| formula | space group | theory | long-wavelength index of refraction | ε$_∞$ | real refractive index (589 nm) | long-wavelength Δn | Δn(589 nm) | Abbe no. |
|---|---|---|---|---|---|---|---|---|
| LuFeTeO$_6$ | P$\bar{3}$1c | r2SCAN+U shifted to the HSE06 gap | 1.97 | 3.90 | 2.02 | 0.085 | 0.095 | 29 |